Simulation summary

RPBE//rev-vdW-DF2 run on reaction ScBr* → Sc* + Br* on Al/Sc-terminated Al3Sc(111) precovered with 13.8 Al per nm², 1.16 nm² cell (remark: this method puts whole depositions too far uphill) finished: reaction energy with each species adsorbed separately = 1.47 eV
transition-state theory on PBEsol run on a single Co adatom at a B step (with a triangular microfacet) of Pt(111) (remark: the same calculation in r2SCAN+rVV10 missed its lab check on barriers; the prefactor is assumed, and may be tenfold off) finished: exchange-mediated step-descent rate per path, 25 °C = 4400 s⁻¹, exchange-mediated step-descent rate per path, 100 °C = 270000 s⁻¹, exchange-mediated step-descent rate per path, 250 °C = 2.8e+07 s⁻¹, exchange-mediated step-descent rate per path, 400 °C = 3.8e+08 s⁻¹
r2SCAN molecular dynamics run on H-terminated Si0.5Ge0.5(100)-(2×1) (one H per dimer atom) after addition of 4.9 HCl per nm², recoil ejection of Cl from the surface, kick along the outward normal to the Cl atom, which has 1 Cl-Si bond to the surface and is outermost, 1.22 nm² cell at 0 K (remark: not checked against measurements; from the kinematics of one elastic head-on hit from behind, so not a sputtering threshold) finished: minimum He projectile energy E_min for the threshold recoil = 11.3 eV, minimum Ne projectile energy E_min for the threshold recoil = 4.46 eV, minimum Ar projectile energy E_min for the threshold recoil = 4.14 eV, minimum Kr projectile energy E_min for the threshold recoil = 4.93 eV, minimum Xe projectile energy E_min for the threshold recoil = 6.15 eV, threshold electron energy for knock-on ejection = 62.7 keV
CCSD(T)//ωB97X-D3(BJ) run on the gas-phase dissociation LuMe3 → LuMe2 + CH3 (remark: not checked against measurements) finished: 0 K bond dissociation energy = 2.79 eV
DFT-r2SCAN run on a-InGaO (In:Ga = 1:2), In atom (neighbours O at 2.10, 2.11, 2.21, 2.23, 2.36 and 2.46 Å; nearest metal Ga at 3.15 Å; 4.54 Å from the defect) at an O vacancy (charge +1; the missing O was bonded to 1 In and 2 Ga; nearest metals Ga at 1.7 Å, In at 2.1 Å, Ga at 2.5 Å, In at 3.1 Å and Ga at 3.6 Å) (remark: not checked against measurements; a learned potential made the glass; this method's Ga and In couplings were 30 to 70% too small in two measured radicals; the isotropic part lacks core polarization; this form is never the stable one in HSE06) finished: isotropic part of the ¹¹⁵In hyperfine tensor = 33.9 MHz, ¹¹⁵In hyperfine interaction along the principal axis of weakest coupling = 33.0 MHz, second-strongest principal hyperfine coupling to the indium-115 nucleus = 33.6 MHz, principal value of A(¹¹⁵In) with the largest magnitude = 35.1 MHz
RPBE on r2SCAN geometries run on interstitial Sb in amorphous Ti42C17N41, relaxed from the largest voids, mean over sites (remark: not checked against measurements; a learned potential made the glass) finished: solution energy with respect to elemental bulk Sb = 1.83 eV
rev-vdW-DF2 run on molybdenum tetrachloride (MoCl4) (space group P-31m, #162) (remark: not checked against measurements; has imaginary modes; open d shells are described poorly without a U) finished: E_f = -1.00 eV atom⁻¹ [measured: MoCl4 (phase not stated): formation enthalpy = -0.9956 eV/atom (298 K)]
DFT-r2SCAN run on rutile GeO2 (space group P42/mnm), F migration by the interstitial mechanism, path: the lowest for long-range travel along one line, charge -1 (remark: a rival form or path lies close; not checked against measurements) finished: activation energy for migration under hydrostatic strain, volume change -1.5% = 0.128 eV, activation energy for migration under hydrostatic strain, volume change +1.5% = 0.063 eV, activation energy for migration under -2% biaxial strain in the (001) plane = 0.144 eV, diffusion barrier for the most favourable orientation under uniaxial [100] loading, strain -1% = 0.078 eV, diffusion barrier for the most favourable orientation under uniaxial [100] loading, strain +1% = 0.061 eV
HSE06-D3(BJ)//r2SCAN+rVV10 run on amorphous SiO2 with 4.1 OH per nm², reaction [C11H19O2]* + Mo(CO)6 → [C11H19O2]Mo(CO)5* + CO at a full inhibitor layer of 2,2,6,6-tetramethyl-3,5-heptanedione (enol) (bound by Hthd + OH* → C11H19O2* + H2O; 1.4 per nm²), less one molecule per cell,, 1.45 nm² cell (remark: not checked against measurements; from a constrained structure, not a true saddle; one patch of a glass that a learned potential made; the slab has a lower form) finished: TS energy relative to separated reactants = 1.98 eV, activation energy from the adsorbed state = 2.90 eV
PBE0-D3(BJ)//ωB97X-D3(BJ) run on dissociative electron attachment to gas-phase Si(NiPr2) giving NiPr2⁻ and Si (remark: not checked against measurements) finished: thermochemical threshold Eth(0 K) = 3.19 eV
B3LYP-D4/C-PCM with no outer waters run on aqueous-phase [Ge(C4H4O6)(OH)2(H2O)], trigonal bipyramidal, singlet, ligand bound by 1 alcohol O and 1 carboxyl O, protonated at alcohol O and carboxyl O; ligand, in any protonation state: L-tartrate finished: maximum harmonic vibrational wavenumber = 3788 cm-1
r2SCAN-D4//ωB97X-D3(BJ) run on gas-phase dissociation AlMe2(SiH3) → AlMe(SiH3) + CH3 (remark: not checked against measurements) finished: 0 K bond dissociation energy = 3.17 eV
optB88-vdW//rev-vdW-DF2 run on the reaction CHC(O)CH2O* → CHC(O)CHO* + H* on Cu(111) (remark: not checked against measurements) finished: reaction energy with each species adsorbed separately = 0.29 eV
r2SCAN+rVV10 run on polar Pca2₁ phase of ZrO2 with 3.12 cat.% La and Cl on 1.56% of anion sites, stress-free, one quasi-random Zr31LaO63Cl cell, single domain, axis 1 the long one and 3 along the polarization as counted from fluorite finished: clamped-ion contribution to the piezoelectric constant e33 = 0.63 C/m2, internal-strain term of e33 = -2.27 C/m2, clamped-ion elastic stiffness constant c33 = 409 GPa
DFT-PBEsol run on LuPdAl (space group P-62m), r2SCAN structure finished: areal ballistic conductance for transport normal to the (0001) plane = 0.730 ×10¹⁵ S/m², areal ballistic conductance for transport normal to the (10-10) plane = 0.413 ×10¹⁵ S/m², areal ballistic conductance for transport normal to the (11-20) plane = 0.418 ×10¹⁵ S/m², areal ballistic conductance for transport normal to the (10-11) plane = 0.717 ×10¹⁵ S/m²
RPBE ΔSCF on r2SCAN+rVV10 geometries run on pristine RuAl(110), C atom (bonded to H, N and 2 C; one of 2 alike) of intact adsorbed SiH3(NiPr2), coverage 1.00 per nm² (remark: its lab check passed, but had no case like this; at best metastable, as a reacted form is lower) finished: C 1s binding energy (referenced to the Fermi level, calibrated to one measured line) = 285.87 eV
ωB97M-V/SMD//B3LYP-D4 run on the aqueous cleavage of the Si-O bond of Si(OSiH3)3-OH (a cluster model of SiO2) by HF2⁻, 3 further explicit waters, etchant at 1 mol/L, associative path (remark: this method missed its lab check) finished: free energy of activation ΔG_act (25 °C, max. rise from reactants or any prior minimum) = 46.6 kJ/mol, log10 of the per-bond transition state theory rate in s⁻¹ at 25 °C in 1 M etchant = 4.6, common logarithm of the per-bond second-order rate constant k2 in L mol⁻¹ s⁻¹ (Eyring theory, 25 °C, infinite dilution) = 4.6
r2SCAN+rVV10 run on one Ir atom on free-standing monolayer h-BN with a single N vacancy (remark: not checked against measurements; leaving the opening costs more) finished: top-to-bottom penetration barrier (Eb) from the as-landed adsorbed state = 4.12 eV, through-sheet diffusion barrier from below, starting at the landing site = 4.12 eV
HISS run on V_O near the a-Al2O3/a-InGa3Zn2O8 interface, 4.0 Å into the amorphous Al2O3 from interface 2, at a site bonded to 3 Al, Fermi level at the VBM of amorphous InGa3Zn2O8, against O2 molecules (remark: one site in one model; not checked against measurements) finished: formation energy for a defect charge of +1 = 2.98 eV, formation energy for a defect charge of 0 = 6.45 eV
RPBE//rev-vdW-DF2 run on SiH2F* → SiH2* + F* on the Si-terminated Mo3Si(110) surface finished: activation barrier relative to the adsorbed reactant = 0.43 eV
DFT-HSE06 run on ordered In0.75Al0.25As (space group P-43m, #215), substitutional silicon impurity at the arsenic site (Si_{As}), an ordered alloy (remark: not checked against measurements) finished: q_max (stable charge states) = 0.00 e, lowest stable charge state q = -1 e
r2SCAN ΔSCF run on monoclinic hafnium oxide, substitutional arsenic impurity at the oxygen site (As_{O}), charge -1, on the O site with 3 Hf at 2.04 to 2.14 Å, atom: Hf with 6 O at 2.05 to 2.35 Å and 1 As at 2.44 Å, 2.4 Å from the defect (remark: such values missed their lab check, which had only other elements; the frozen core may make Hf's shifts 10 to 20% too large) finished: change in hafnium 4f binding energy from its perfect-crystal value = -0.97 eV, initial-state term of ΔEB(Hf 4f) (defective minus perfect crystal) = -0.55 eV, final-state contribution to the Hf 4f core-level shift relative to the perfect crystal = -0.42 eV
DFT-r2SCAN run on polar orthorhombic (Pca21) Hf0.5Zr0.5O2 with La on 6.25% of the cation sites, Ce on 3.12% of the cation sites and compensating vacancies on 1.56% of the O sites, stress-free, one quasi-random Zr15Hf14La2CeO63 cell (remark: not checked against measurements) finished: polycrystalline bulk modulus in the Hill approximation = 197 GPa, isotropic aggregate shear modulus, (GV + GR)/2 = 96 GPa
B3LYP-D4/C-PCM run on neutral aqueous hydrolysis of Si(OH)3–OSi(OH)3 (a cluster mimicking SiO2) at the Si–O bond, 4 further explicit waters, in pure water, associative path (remark: this method missed its lab check) finished: rise in G at 25 °C evaluated between the same two points as the ωB97M-V barrier = 75.8 kJ/mol